DFT-r2SCAN predicts that a neutral Se vacancy (next to 1 Cu, 1 Sc and 2 Zr) in ScCuZrSe4 [Imma] (28-atom cell) has a mean outward NN displacement Δr around the defect of 0.445 Å and a maximum host-atom displacement Δr_max of 0.725 Å.

DFT-HSE06 gives a neutral oxygen vacancy (site 2 of 3) in triclinic BaSnNb2O8 (barium tin niobium oxide) [P-1] (calculated in a cell of 36 atoms) a mean outward NN displacement Δr around the defect of 0.249 Å and a maximum host-atom displacement Δr_max of 0.274 Å.

DFT-r2SCAN predicts that a neutral fluorine vacancy (1-fold site) in monoclinic TlAlF4 (thallium aluminum fluoride) [C2/c] (calculated in a cell of 24 atoms) has a mean outward NN displacement Δr around the defect of 0.208 Å and a maximum host-atom displacement Δr_max of 0.608 Å.

DFT-r2SCAN gives a neutral gallium vacancy in orthorhombic Rh5Ga2Ge (rhodium gallium germanide) [Pbam] (calculated in a cell of 32 atoms) a mean outward NN displacement Δr around the defect of -0.017 Å and a maximum host-atom displacement Δr_max of 0.108 Å.

DFT-r2SCAN predicts that neutral antisite nickel on the platinum sublattice in orthorhombic intermetallic Co2PtNi2Al3 [Cmmm] (calculated in a cell of 32 atoms) has a mean outward NN displacement Δr around the defect of -0.035 Å and a maximum host-atom displacement Δr_max of 0.067 Å.

DFT-r2SCAN gives neutral antisite phosphorus on the antimony sublattice (next to 1 Al and 3 In) in monoclinic ordered In0.5Al0.5P0.625Sb0.375 [Pm] (calculated in a cell of 64 atoms) a mean outward NN displacement Δr around the defect of -0.201 Å and a maximum host-atom displacement Δr_max of 0.207 Å.

DFT-r2SCAN predicts that a neutral Sr vacancy in SrCa4Ag2 [P21/m] (28-atom cell) (remark: doubtful: the result may have an error that comes from the set-up or the analysis) has a mean outward NN displacement Δr around the defect of 0.220 Å.

DFT-r2SCAN gives a neutral In-on-Mg antisite in MgInF5 [C2/c] (28-atom cell) a mean outward NN displacement Δr around the defect of 0.106 Å and a maximum host-atom displacement Δr_max of 0.333 Å.

DFT-PBEsol gives a neutral nickel vacancy (12-fold site) in tetragonal intermetallic TiNi12 [I4/mmm] (calculated in a cell of 26 atoms) a mean outward NN displacement Δr around the defect of -0.062 Å and a maximum host-atom displacement Δr_max of 0.357 Å.

DFT-r2SCAN predicts that a neutral Hf-on-Fe antisite in HfFeIn5 [Pmmm] (28-atom cell) has a mean outward NN displacement Δr around the defect of 0.125 Å and a maximum host-atom displacement Δr_max of 0.132 Å.

DFT-r2SCAN gives a neutral Pt vacancy (next to 4 Mo and 8 Pt) in MgMoPt6 [P4/mmm] (32-atom cell) a mean outward NN displacement Δr around the defect of -0.072 Å and a maximum host-atom displacement Δr_max of 0.099 Å.

DFT-r2SCAN predicts that neutral antisite gold on the sodium sublattice in cubic NaAu3ZrTe4 (sodium gold zirconium telluride) [P-43m] (calculated in a cell of 36 atoms) has a mean outward NN displacement Δr around the defect of -0.166 Å and a maximum host-atom displacement Δr_max of 0.166 Å.

DFT-r2SCAN predicts that a neutral magnesium vacancy in tetragonal ordered K0.5Na0.5MgP [P4mm] (calculated in a cell of 24 atoms) has a mean outward NN displacement Δr around the defect of 0.092 Å and a maximum host-atom displacement Δr_max of 0.172 Å.

DFT-r2SCAN gives a neutral gold vacancy (site 3 of 3) in orthorhombic intermetallic PtAu3 [Pmm2] (calculated in a cell of 32 atoms) a mean outward NN displacement Δr around the defect of -0.053 Å and a maximum host-atom displacement Δr_max of 0.132 Å.

DFT-r2SCAN gives neutral antisite thallium on the tantalum sublattice in tetragonal KTl2TaSe4 (potassium thallium tantalum selenide) [I-42m] (calculated in a cell of 32 atoms) a mean outward NN displacement Δr around the defect of 0.296 Å and a maximum host-atom displacement Δr_max of 0.322 Å.

DFT-r2SCAN predicts that a neutral mercury vacancy in cubic intermetallic NaBaHgBi [F-43m] (calculated in a cell of 32 atoms) has a mean outward NN displacement Δr around the defect of 0.010 Å and a maximum host-atom displacement Δr_max of 0.035 Å.

DFT-PBEsol predicts that a neutral selenium vacancy (site 2 of 6) in triclinic ordered GeS0.125Se0.75Te0.125 [P1] (calculated in a cell of 32 atoms) has a mean outward NN displacement Δr around the defect of -0.074 Å and a maximum host-atom displacement Δr_max of 0.497 Å.

DFT-PBEsol gives a neutral selenium vacancy in triclinic Ge7S3SeTe3 [P1] (calculated in a cell of 70 atoms) a mean outward NN displacement Δr around the defect of -0.589 Å and a maximum host-atom displacement Δr_max of 3.096 Å.

DFT-r2SCAN predicts that neutral antisite molybdenum on the cobalt sublattice (site 1 of 3) in monoclinic intermetallic TaMoCo4 [C2/m] (calculated in a cell of 36 atoms) has a mean outward NN displacement Δr around the defect of 0.044 Å and a maximum host-atom displacement Δr_max of 0.077 Å.

DFT-r2SCAN gives a neutral zirconium vacancy (site 2 of 2) in tetragonal intermetallic Zr3In [I4/mmm] (calculated in a cell of 36 atoms) a mean outward NN displacement Δr around the defect of -0.033 Å and a maximum host-atom displacement Δr_max of 0.122 Å.

DFT-r2SCAN gives a neutral vanadium vacancy in tetragonal SrVNiAs2 (strontium vanadium nickel arsenide) [I-4m2] (calculated in a cell of 25 atoms) a mean outward NN displacement Δr around the defect of -0.157 Å and a maximum host-atom displacement Δr_max of 0.187 Å.

r2SCAN+D3(BJ) gives neutral antisite tin on the niobium sublattice in rhombohedral NbSn2S6 (niobium tin sulfide) [R-3] (calculated in a cell of 36 atoms) a mean outward NN displacement Δr around the defect of 0.087 Å and a maximum host-atom displacement Δr_max of 0.089 Å.

DFT-r2SCAN gives a neutral carbon vacancy (site 1 of 3) in rhombohedral Ti3Nb2Al2C3 (titanium niobium aluminum carbide) [R3m] (calculated in a cell of 40 atoms) a mean outward NN displacement Δr around the defect of 0.069 Å and a maximum host-atom displacement Δr_max of 0.072 Å.

DFT-r2SCAN gives a neutral Cr vacancy (site 2 of 2) in Cr4AuGaC2 [P-6m2] (32-atom cell) (remark: doubtful: the cells may be in different spin or electronic states, so their differences needn't come from the stated change) a mean outward NN displacement Δr around the defect of -0.070 Å and a maximum host-atom displacement Δr_max of 0.092 Å.

DFT-r2SCAN predicts that a neutral rhodium vacancy (site 1 of 5) in tetragonal intermetallic VFeRh14 [P4/mmm] (calculated in a cell of 32 atoms) has a mean outward NN displacement Δr around the defect of -0.024 Å and a maximum host-atom displacement Δr_max of 0.027 Å.

DFT-r2SCAN gives a neutral palladium vacancy in tetragonal intermetallic Y4Rh3Pd [P4/mmm] (calculated in a cell of 32 atoms) a mean outward NN displacement Δr around the defect of -0.025 Å and a maximum host-atom displacement Δr_max of 0.026 Å.

r2SCAN+D3(BJ) predicts that a neutral selenium vacancy (site 5 of 5) in trigonal Pt2TaSSe5 [P3m1] (calculated in a cell of 36 atoms) has a mean outward NN displacement Δr around the defect of 0.025 Å and a maximum host-atom displacement Δr_max of 0.077 Å.

DFT-r2SCAN gives neutral antisite gold on the calcium sublattice in cubic intermetallic CaLaAuSn [F-43m] (calculated in a cell of 32 atoms) a mean outward NN displacement Δr around the defect of 0.038 Å and a maximum host-atom displacement Δr_max of 0.199 Å.

DFT-r2SCAN predicts that a neutral barium vacancy (4-fold site) in triclinic Ba5As2 (barium arsenide) [P-1] (calculated in a cell of 28 atoms) has a mean outward NN displacement Δr around the defect of 0.284 Å and a maximum host-atom displacement Δr_max of 0.658 Å.

DFT-r2SCAN gives a neutral strontium vacancy (11-fold site) in trigonal intermetallic Sr6RhGa2 [P31m] (calculated in a cell of 27 atoms) a mean outward NN displacement Δr around the defect of 0.190 Å and a maximum host-atom displacement Δr_max of 1.001 Å.

DFT-r2SCAN predicts that neutral antisite lanthanum on the silver sublattice in monoclinic La2AgSi (lanthanum silver silicide) [P21/m] (calculated in a cell of 32 atoms) has a mean outward NN displacement Δr around the defect of -0.027 Å and a maximum host-atom displacement Δr_max of 0.202 Å.

DFT-r2SCAN predicts that a neutral vanadium vacancy in cubic KVCl6 (potassium vanadium chloride) [F-43m] (calculated in a cell of 32 atoms) has a mean outward NN displacement Δr around the defect of -0.085 Å and a maximum host-atom displacement Δr_max of 1.829 Å.